Simulation summary

When MoF$_{6}$ adsorbate on tetragonal MoSi$_{2}$(112) (Si termination) precovered with CH$_{3}$ at 6.5 nm⁻² (lateral cell area: 1.24 nm²) is calculated with rev-vdW-DF2 (remark: this method missed its lab check on clean surfaces; the surface itself rearranges; the layer rearranges into a higher form than its reference, and a lower one may exist; a ligand has nearly left the adsorbed molecule; the layer has a lower arrangement that the search missed; may include a further rebuilding of the surface), the change in adsorption energy relative to the clean surface (positive = weaker binding) is 1.51 eV.

When Rh(CH2CHCH2)(CO) adsorbed on Si-terminated MnP-type RhSi(011) (axes b < a < c) precovered with 15.2 Si per nm² (1.58 nm² cell) is calculated with rev-vdW-DF2 (remark: this method missed its lab check on clean surfaces; the clean surface was searched harder than the layer), the change in adsorption energy relative to the clean surface (positive = weaker binding) is 0.31 eV.

We ran RPBE//rev-vdW-DF2 on Si2Cl6 adsorbed on Ni/Si-terminated NiSi(111) precovered with 1.9 acac per nm² (1.54 nm² cell, acac: acetylacetonate) (remark: the same calculation in rev-vdW-DF2 missed its lab check on clean surfaces; the clean surface's cell may differ in width) and found that its change in adsorption energy relative to the clean surface (positive = weaker binding) is 0.03 eV.

When SiH$_{2}$Cl$_{2}$ on Co/Si-terminated CoSi(100) with preadsorbed acac (2.6 nm⁻²) (1.56 nm² cell, acac: acetylacetonate) is calculated with rev-vdW-DF2 (remark: this method missed its lab check on clean surfaces; it may split as it lands; an adsorbed state may be short-lived; the clean surface's cell may differ in width; it binds differently on the clean surface), the change in adsorption energy relative to the clean surface (positive = weaker binding) is 1.15 eV.